Simulation summary

Formula	System	Method	Result
Bi2S3	sheet, two layers, parallel, S over S	HSE06+D3(BJ)	electron affinity 5.12 eV
gallium(II) sulfide	nanosheet	PBE+D4	ionization potential 6.29 eV